{"formula": "InBSb₂", "sg": "R3m", "xc": "AM05", "ΔHf [eV atom⁻¹]": 0.44}
{"formula": "BaCaMn₂O₆", "sg": "Fm3̄m", "xc": "GGA-PBE", "remark": "not the ground state", "ΔHf [eV atom⁻¹]": -2.15}